Calculated properties

Task: estimate the rev-vdW-DF2 result for MoBr4 adsorbed on Mo(110) with an B precoverage of 23.2 nm⁻² (in-plane cell area 1.12 nm²).
Answer: longest Mo-Br bond length within the adsorbate 2.38 Å